Calculated properties

- wurtzite GaN with B on 4.17% of the cation sites, (0001) film at -2% biaxial strain, one quasi-random Ga46B2N48 cell: DFT (PBEsol) (remark: not checked against measurements) unit-cell dimension a 3.093 Å, lattice parameter c 5.195 Å